Simulation summary

SiO2 film on the Si(001) substrate in model 3, Si atom (bonded to 1 H at 1.47 Å and 3 Si at 2.32 to 2.33 Å; bonded to the added H; 2.1 Å into the Si from the interface) at a Si vacancy with added 4 H (charge 0; 3.4 Å into the Si from the interface) in a stack by PBEsol ΔSCF on HSE06 geometries (remark: atoms' shifts narrowly missed their lab check; one small model of the interface; the frozen core made Si's shifts 12% too large in test molecules) → Si 2p CLS vs. the same atom with the defect absent -0.06 eV, Si 2p binding-energy shift excluding final-state screening, vs. the same atom with no defect -0.29 eV, screening part of the defect-induced Si 2p core-level shift (same atom, with vs. without the defect) 0.23 eV